1. O vacancy near the interface of monoclinic HfO2(001) on amorphous SiO2, 2.2 Å into the amorphous SiO2 from interface 1, total charge 0, reaction: among the atoms of Si-Si + HCl, a step that breaks Si-Si and Cl-H and forms Hf-Cl, Hf-O, Si-Cl, Si-O and Si-H: r2SCAN (remark: one path at one site in one model; a more direct path may be much lower; HSE06 and r2SCAN have different tops; r2SCAN's zero-point terms may not suit the hybrids; not checked against measurements) saddle-point energy relative to the neutral site and HCl at infinite separation 1.13 eV